First-principles data

scalar-relativistic MP2 gives an isolated neutral B–Mn atom pair (lowest-lying state found, measured from the free-atom dissociation limit) (remark: not checked against measurements) an interatomic potential energy U(r) at r = 0.35 Å of 748.8 eV, an interatomic potential energy U(r) at r = 0.4 Å of 535.2 eV, an interatomic potential energy U(r) at r = 0.45 Å of 394.3 eV, an interatomic potential energy U(r) at r = 0.5 Å of 294.5 eV, an interatomic potential energy U(r) at r = 0.6 Å of 163.5 eV and an interatomic potential energy U(r) at r = 0.7 Å of 90.40 eV.
scalar-relativistic PBE0 gives an isolated neutral H–Pb atom pair (lowest-lying state found, measured from the free-atom dissociation limit) (remark: not checked against measurements; lacks spin-orbit coupling, which matters here) an interatomic potential energy U(r) at r = 1 Å of 11.20 eV, an interatomic potential energy U(r) at r = 1.1 Å of 6.188 eV, an interatomic potential energy U(r) at r = 1.2 Å of 2.897 eV, an interatomic potential energy U(r) at r = 1.3 Å of 0.742 eV, an interatomic potential energy U(r) at r = 1.4 Å of -0.650 eV and an interatomic potential energy U(r) at r = 1.5 Å of -1.524 eV.
scalar-relativistic r2SCAN gives an isolated neutral Ag–Pt atom pair (lowest-lying state found, measured from the free-atom dissociation limit) (remark: not checked against measurements) an interatomic potential energy U(r) at r = 0.4 Å of 8145.6 eV, an interatomic potential energy U(r) at r = 0.45 Å of 5651.4 eV, an interatomic potential energy U(r) at r = 0.5 Å of 4039.5 eV, an interatomic potential energy U(r) at r = 0.6 Å of 2215.1 eV, an interatomic potential energy U(r) at r = 0.7 Å of 1270.7 eV and an interatomic potential energy U(r) at r = 0.8 Å of 742.2 eV.
scalar-relativistic CCSD(T) gives an isolated neutral Ni–Hf atom pair (lowest-lying state found, measured from the free-atom dissociation limit) (remark: not checked against measurements; lacks spin-orbit coupling, which matters here) an interatomic potential energy U(r) at r = 1 Å of 128.4 eV, an interatomic potential energy U(r) at r = 1.1 Å of 75.74 eV, an interatomic potential energy U(r) at r = 1.2 Å of 44.24 eV, an interatomic potential energy U(r) at r = 1.3 Å of 25.33 eV, an interatomic potential energy U(r) at r = 1.4 Å of 13.85 eV and an interatomic potential energy U(r) at r = 1.6 Å of 2.956 eV.
scalar-relativistic MP2 gives an isolated neutral Y–Tl atom pair (lowest-lying state found, measured from the free-atom dissociation limit) (remark: not checked against measurements) an interatomic potential energy U(r) at r = 1 Å of 277.1 eV.
scalar-relativistic r2SCAN predicts that an isolated neutral C–Y atom pair (lowest-lying state found, measured from the free-atom dissociation limit) (remark: not checked against measurements) has an interatomic potential energy U(r) at r = 1.5 Å of -0.848 eV and an interatomic potential energy U(r) at r = 1.6 Å of -2.323 eV.
scalar-relativistic CCSD(T) gives an isolated neutral Ca–I atom pair (lowest-lying state found, measured from the free-atom dissociation limit) (remark: not checked against measurements) an interatomic potential energy U(r) at r = 0.7 Å of 629.4 eV, an interatomic potential energy U(r) at r = 0.8 Å of 404.6 eV, an interatomic potential energy U(r) at r = 0.9 Å of 272.4 eV, an interatomic potential energy U(r) at r = 1 Å of 188.6 eV, an interatomic potential energy U(r) at r = 1.1 Å of 131.1 eV and an interatomic potential energy U(r) at r = 1.2 Å of 90.79 eV.
scalar-relativistic LDA predicts that an isolated pair of neutral Sc and In atoms (lowest electronic state found, relative to the separate atoms) (remark: not checked against measurements; the basis may hold a barely bound electron too tightly) has an interatomic potential energy U(r) at r = 0.25 Å of 10549.2 eV.
scalar-relativistic Hartree-Fock predicts that an isolated neutral Br–Ru atom pair (lowest-lying state found, measured from the free-atom dissociation limit) (remark: not checked against measurements) has an interatomic potential energy U(r) at r = 0.7 Å of 736.6 eV, an interatomic potential energy U(r) at r = 0.8 Å of 459.0 eV, an interatomic potential energy U(r) at r = 0.9 Å of 291.4 eV, an interatomic potential energy U(r) at r = 1 Å of 185.4 eV, an interatomic potential energy U(r) at r = 1.1 Å of 117.1 eV and an interatomic potential energy U(r) at r = 1.2 Å of 74.83 eV.
scalar-relativistic PBE0 gives an isolated neutral Al–Ar atom pair (lowest-lying state found, measured from the free-atom dissociation limit) (remark: not checked against measurements) an interatomic potential energy U(r) at r = 2.6 Å of 0.291 eV, an interatomic potential energy U(r) at r = 2.8 Å of 0.143 eV, an interatomic potential energy U(r) at r = 3 Å of 0.063 eV and an interatomic potential energy U(r) at r = 3.25 Å of 0.015 eV.
scalar-relativistic LDA predicts that an isolated neutral Co–Rb atom pair (lowest-lying state found, measured from the free-atom dissociation limit) (remark: not checked against measurements) has an interatomic potential energy U(r) at r = 1.2 Å of 37.21 eV, an interatomic potential energy U(r) at r = 1.3 Å of 22.27 eV, an interatomic potential energy U(r) at r = 1.4 Å of 12.91 eV, an interatomic potential energy U(r) at r = 1.5 Å of 7.117 eV, an interatomic potential energy U(r) at r = 1.6 Å of 3.640 eV and an interatomic potential energy U(r) at r = 1.8 Å of 0.508 eV.
scalar-relativistic r2SCAN gives an isolated pair of neutral B and V atoms (lowest electronic state found, relative to the separate atoms) (remark: not checked against measurements; r2SCAN's free V atom has a configuration that isn't the lowest in CCSD(T)) an interatomic potential energy U(r) at r = 1.2 Å of 4.903 eV, an interatomic potential energy U(r) at r = 1.3 Å of 2.083 eV, an interatomic potential energy U(r) at r = 1.4 Å of 0.316 eV, an interatomic potential energy U(r) at r = 1.5 Å of -0.738 eV and an interatomic potential energy U(r) at r = 1.6 Å of -1.293 eV.
scalar-relativistic LDA predicts that an isolated neutral Al–Os atom pair (lowest-lying state found, measured from the free-atom dissociation limit) (remark: not checked against measurements) has an interatomic potential energy U(r) at r = 0.25 Å of 9262.9 eV, an interatomic potential energy U(r) at r = 0.3 Å of 5898.8 eV, an interatomic potential energy U(r) at r = 0.35 Å of 3951.7 eV, an interatomic potential energy U(r) at r = 0.4 Å of 2751.0 eV, an interatomic potential energy U(r) at r = 0.45 Å of 1959.7 eV and an interatomic potential energy U(r) at r = 0.5 Å of 1415.2 eV.
scalar-relativistic MP2 predicts that an isolated neutral Ti–Y atom pair (lowest-lying state found, measured from the free-atom dissociation limit) (remark: not checked against measurements) has an interatomic potential energy U(r) at r = 0.8 Å of 314.2 eV, an interatomic potential energy U(r) at r = 0.9 Å of 192.4 eV, an interatomic potential energy U(r) at r = 1 Å of 122.3 eV, an interatomic potential energy U(r) at r = 1.1 Å of 77.59 eV, an interatomic potential energy U(r) at r = 1.2 Å of 49.14 eV and an interatomic potential energy U(r) at r = 1.3 Å of 30.71 eV.
scalar-relativistic Hartree-Fock gives an isolated neutral Be–Tl atom pair (lowest-lying state found, measured from the free-atom dissociation limit) (remark: not checked against measurements; lacks spin-orbit coupling, which matters here) an interatomic potential energy U(r) at r = 2.2 Å of 0.445 eV and an interatomic potential energy U(r) at r = 2.4 Å of 0.125 eV.
scalar-relativistic PBE0 gives an isolated neutral Cr–Rb atom pair (lowest-lying state found, measured from the free-atom dissociation limit) (remark: not checked against measurements) an interatomic potential energy U(r) at r = 2 Å of 2.774 eV, an interatomic potential energy U(r) at r = 2.2 Å of 1.360 eV, an interatomic potential energy U(r) at r = 2.4 Å of 0.555 eV, an interatomic potential energy U(r) at r = 2.6 Å of 0.062 eV and an interatomic potential energy U(r) at r = 2.8 Å of -0.244 eV.